compound & symmetry & functional & remark & result \\
\hline
SrYPd4In2 & P-6m2 & r2SCAN & metallic, and in good metals electrons carry most of the heat & bulk/shear modulus ratio 2.41; compressional wave velocity 3.74 km/s; transverse sound velocity 1.94 km/s; mean sound velocity vm 2.17 km/s; Debye temperature (ΘD) 231 K; glass limit of κ_lat 0.54 W/(m·K) \\
GdH₄NO₁₂P₄ & C2/c, no. 15 & r2SCAN & - & local magnetic moment on Gd 6.89 μB \\
MgOSc₂Y & P4/mmm, no. 123 & r2SCAN & - & free-carrier plasma energy without interband screening 2.93 eV; smallest principal Drude plasma energy ħω_p 2.87 eV; ħω of the lowest plasmon 6.94 eV; solar absorptance at zero transmittance 49 %; fraction of daylight transmitted by a 10-nm-thick film 28 %; width of the photon-energy range with hyperbolic dispersion 0.00 eV \\
Al₂Ta₂Ti₃ & R3̄m, no. 166 & r2SCAN & - & ρλ along the worst axis 31.1 ×10⁻¹⁶ Ω m² \\
PS₄Sc₆ & Cmcm, no. 63 & r2SCAN & - & mass density 3.56 g/cm3 \\
Bi₂Te₃ & Fmm2, no. 42 & r²SCAN+rVV10 & - & mh* (DOS) 0.47 m0; effective density of states in the valence band at 300 K 8.2e+18 cm⁻³; energy separation between the two highest valence bands 0.61 eV \\
HfTiMnRu & F-43m & r2SCAN & - & saturation magnetisation μ_0M_s 0.13 T; electron spin polarisation at εF -75 % \\
HfInPd₁₄ & P4/mmm, no. 123 & r2SCAN & - & Re εr at 633 nm wavelength -8.1; ε2 at 633 nm 20 \\
KPaSe2S & P4/mmm & r²SCAN+rVV10 & - & E above hull 39 meV per atom; cohesive energy of the solid 4.87 eV per atom; mass density 4.91 g/cm3; E_form (SOC) -1.623 eV per atom \\
PtIn7GeO8 & F-43m & r2SCAN & - & free-carrier plasma energy without interband screening 1.51 eV; ħω of the lowest plasmon 0.54 eV; onset of interband transitions 1.83 eV; photon-energy span of the clear window above the plasmon 1.29 eV; solar absorptance at zero transmittance 76 %; fraction of daylight transmitted by a 10-nm-thick film 57 % \\
AsFe₂ & P4/nmm, no. 129 & r2SCAN & - & position of the reflectivity dip 480 nm; reflectance at the dip 42 % \\
CrPd₄Pt & Pmmm, no. 47 & r2SCAN & - & first-neighbor distance r(Pd–Pd) 2.68 Å; closest Cr–Pd contact distance 2.73 Å; closest Pd–Pt contact distance 2.77 Å \\
AuCo₂Ti₂ & P4/mbm, no. 127 & r2SCAN & - & cell volume per atom 13.7 Å3/atom \\
Ga₂SSe₂ & Cc, no. 9 & r2SCAN & - & principal component of the electric field gradient at the sulfur site -14.5 ×10²¹ V/m²; quadrupole asymmetry parameter for sulfur 0.60; magnitude of e²qQ/h at the S site 24.3 MHz; position of the highest-frequency peak in the sulfur NQR spectrum 12.8 MHz \\
La3Mg3Pd2Pt & P-62m & r2SCAN & - & stiffness coefficient c11 86.5 GPa; stiffness coefficient c12 49.6 GPa; stiffness coefficient c13 57.7 GPa; stiffness coefficient c33 95.1 GPa; stiffness coefficient c44 30.0 GPa \\
CuHfNi₂ & I4/mmm, no. 139 & r2SCAN & - & free-carrier plasma energy without interband screening 4.60 eV; smallest principal Drude plasma energy ħω_p 4.42 eV; ħω of the lowest plasmon 12.76 eV; onset of interband transitions 0.49 eV; solar absorptance at zero transmittance 45 %; fraction of daylight transmitted by a 10-nm-thick film 18 % \\